Simulation summary

r²SCAN gives rhombohedral Mg16Al12S (R3m, no. 160) an Al-3p N(E_F) per eV per Al atom of 0.36 and a S-3p N(E_F) per eV per S atom of 0.31.
r²SCAN predicts that SrPt2CuSi2 (P-3m1) has an interband imaginary permittivity ε″ at 0.5 eV of 35, an interband imaginary permittivity ε″ at 0.75 eV of 10, an interband imaginary permittivity ε″ at 1 eV of 11, an interband imaginary permittivity ε″ at 1.25 eV of 8.9, an interband imaginary permittivity ε″ at 1.5 eV of 8.1 and an interband imaginary permittivity ε″ at 2 eV of 7.1.
r2SCAN+rVV10 gives orthorhombic BaTi3Bi4 (Fmmm, no. 69) a λ at the reflectance dip of 440 nm and a reflectivity at the dip of 41 %.
r²SCAN predicts that monoclinic Zr6C5 (C2/c, no. 15) has a volume-normalized absorption cross section of a small nanosphere in water (400–700 nm) of 14 μm²/μm³ and a volume-normalized absorption cross section of a small nanosphere in water (700–1350 nm) of 7.3 μm²/μm³.
r²SCAN gives triclinic Pd13Sn2 (P-1, no. 2) a Pd-4d N(E_F) per eV per Pd atom of 0.77, a Sn-5s N(E_F) per eV per Sn atom of 0.099 and a Sn-5p N(E_F) per eV per Sn atom of 0.21.
r²SCAN predicts that monoclinic La4Cu2Au5 (P2/m, no. 10) has an elastic shear modulus of 15.9 GPa, an elastic modulus of 44.4 GPa, a negative ratio of transverse to axial strain of 0.40, a D_calc of 10.4 g/cm3, a bulk modulus of 74.6 GPa and an elastic anisotropy index Aᵁ of 0.79.
r²SCAN gives trigonal thallium pyrovanadate (P-3m1, no. 164) an average QTAIM charge of Tl of 0.78 e, an average QTAIM charge of V of 2.23 e and an average QTAIM charge of O of -1.08 e.
r²SCAN predicts that monoclinic PdZr2S4 (Cm, no. 8) has a volume per atom of 21.2 A^3/atom.
r2SCAN+rVV10 gives BaSnAsO (P63mc) a D(E_F) of 0.30 per eV per atom.
r2SCAN+U shifted to the HSE06 gap gives orthorhombic BaV2O5 (Pmmn, no. 59) an energy at which direct absorption first reaches 1 per micrometre of 3.42 eV, a theoretical absorption onset energy minus bandgap of 0.11 eV, an energy at which direct absorption first reaches 10 per micrometre of 4.01 eV, a direct absorption coefficient at 589 nm of 0.00 per μm and an ideal solar cell efficiency for a 0.5 μm thick absorber with direct absorption only of 1.5 %.
r2SCAN+rVV10 gives C7H8MnO7 (P3221) an energy offset ΔE to the next same-spin valence band of 0.00 eV.
HSE06 gives rhombohedral GeSb2Se4 (R-3m, no. 166) a theoretical smallest direct band-gap energy E_g,dir of 0.41 eV, a theoretical E_g^SOC of 0.31 eV and a theoretical spin-orbit-corrected direct band-gap energy of 0.31 eV.
r²SCAN predicts that LaYZn2Ga2 (P-3m1) has an interband imaginary permittivity ε″ at 0.5 eV of 45, an interband imaginary permittivity ε″ at 0.75 eV of 28, an interband imaginary permittivity ε″ at 1 eV of 24, an interband imaginary permittivity ε″ at 1.25 eV of 29, an interband imaginary permittivity ε″ at 1.5 eV of 26 and an interband imaginary permittivity ε″ at 2 eV of 15.
r²SCAN predicts that hexagonal Hf3Zr3CrBi2 (P-62m, no. 189) has a Hf-5d N(E_F) per eV per Hf atom of 0.68, a Zr-4d N(E_F) per eV per Zr atom of 0.92, a Cr-3d N(E_F) per eV per Cr atom of 0.72, a Bi-6s N(E_F) per eV per Bi atom of 0.004 and a Bi-6p N(E_F) per eV per Bi atom of 0.075.
r²SCAN gives HfTiFe4 (P-3m1) a Hf-5d N(E_F) per eV per Hf atom of 0.41, a Ti-3d N(E_F) per eV per Ti atom of 0.50 and a Fe-3d N(E_F) per eV per Fe atom of 0.39.
r2SCAN+rVV10 gives monoclinic InTe5 (Cm, no. 8) a product of resistivity and electron mean free path along the least favourable axis of 20.7 ×10⁻¹⁶ Ω m².
r²SCAN predicts that Na3U2VSe6 (C2/m) has a per-atom electron population of the occupied U(6d) states of 2.2, a per-atom electron population of the occupied U(5f) states of 3.0, a band center ε_5f − E_VBM of occupied U states of -0.80 eV, a per-atom electron population of the occupied V(3d) states of 3.7, a band center ε_3d − E_VBM of occupied V states of -1.52 eV and a per-atom electron population of the occupied Se(4p) states of 4.7.
r²SCAN gives cubic Mg3TiPt2 (Fd-3m, no. 227) a nearest-neighbour Ti–Pt distance of 2.63 Å and a nearest-neighbour Mg–Pt distance of 2.76 Å.
r²SCAN gives orthorhombic U2CoC2H (Immm, no. 71) an occupied C 2p band centre relative to E_F of -2.66 eV, a per-atom electron population of the occupied H(1s) states of 1.0 and an occupied H 1s band centre relative to E_F of -6.43 eV.
HSE06 predicts that monoclinic Y2SnS4 (C2/m, no. 12) has a theoretical E_gap of 1.48 eV.
r²SCAN predicts that Ti6IrPt5 (C2/m) has a per-atom electron population of the occupied Ti(3d) states of 2.9, an occupied Ti 3d band centre relative to E_F of -2.20 eV, a per-atom electron population of the occupied Ir(5d) states of 8.0, an occupied Ir 5d band centre relative to E_F of -3.25 eV, a per-atom electron population of the occupied Pt(5d) states of 8.9 and an occupied Pt 5d band centre relative to E_F of -4.22 eV.
r²SCAN predicts that tetragonal Mg5In2Al (I4/mmm, no. 139) has a volume per atom of 21.7 A^3/atom.
r2SCAN+rVV10 gives orthorhombic Tl2CaBr4 (Pbam, no. 55) an effective electron mass in the c direction of 0.33 m₀, an effective electron mass in the a direction of 0.82 m₀ and an electron effective mass along b of 2.6 m₀.
r²SCAN gives ScTaFeRu (F-43m) an interband imaginary permittivity ε″ at 0.5 eV of 77, an interband imaginary permittivity ε″ at 0.75 eV of 47, an interband imaginary permittivity ε″ at 1 eV of 34, an interband imaginary permittivity ε″ at 1.25 eV of 28, an interband imaginary permittivity ε″ at 1.5 eV of 25 and an interband imaginary permittivity ε″ at 2 eV of 23.